DFT results

Formula & Symmetry & Case & Method & Remark & Result \\
\hline
Li$_{2}$CaGe & Fm$\bar{3}$m, No. 225 & Cd at the Li position, substitution level 1/32 & vdW-DF-cx & - & calculated energy gap between occupied and unoccupied states 0.000 eV \\
CdHg3STe3 & Pmm2 & - & HSE & - & calculated energy gap between occupied and unoccupied states 0.159 eV \\
zinc-blende InP & F-43m & Ir substituting for In, 1 in 16 & DD-RSH-CAM & doubtful: the step to a band edge, which was taken from another method's bands, may not hold here & calculated energy gap between occupied and unoccupied states 0.000 eV \\
Bi$_{4}$Sb$_{2}$SeTe$_{8}$ & P3m1, No. 156 & - & rVV10 & - & calculated energy gap between occupied and unoccupied states 0.158 eV \\
Sr$_{3}$IrO$_{6}$ & P2$_{1}$/c, No. 14 & K at the Sr position (8-fold site), substitution level 1/12 & GGA-PBEsol & not the ground state; doubtful: the cell isn't fully relaxed & calculated energy gap between occupied and unoccupied states 0.000 eV \\
open-framework Si (Si24) & - & Ag on a lattice site (site 1 of 3), with 2.78% silver & TASK & - & calculated energy gap between occupied and unoccupied states 0.000 eV \\
Ba4Ga8PSe15 & P2 & - & HISS & - & calculated energy gap between occupied and unoccupied states 1.413 eV; maximum local spin moment 0.472 μB \\
Cu3PSe4 & I-42m & Ge substituting for P, 1 in 4 & r²SCAN & - & calculated energy gap between occupied and unoccupied states 0.000 eV \\
K$_{2}$H$_{2}$MnOF$_{5}$ & P2$_{1}$/m, No. 11 & neutral vacancy on the O sublattice, 44-atom simulation cell & HSE & not the ground state & calculated energy gap between occupied and unoccupied states 3.162 eV; cell spin magnetic moment 16 μB; maximum local spin moment 3.465 μB \\
Pb$_{8}$S$_{5}$SeTe$_{2}$ & P2/m, No. 10 & neutral vacancy on the S sublattice (site 3 of 3), 32-atom simulation cell & HSE & - & calculated energy gap between occupied and unoccupied states 0.183 eV \\
Sn5Ge2Si9 & P1 & neutral Si-on-Ge antisite (next to 1 Ge, 1 Si and 2 Sn), 32-atom cell & SG4 & - & calculated energy gap between occupied and unoccupied states 0.000 eV \\
InVO$_{4}$-V & - & P at the In position, substitution level 1/4 & sX-LDA & - & calculated energy gap between occupied and unoccupied states 2.564 eV; cell spin magnetic moment 2 μB; maximum local spin moment 1.937 μB \\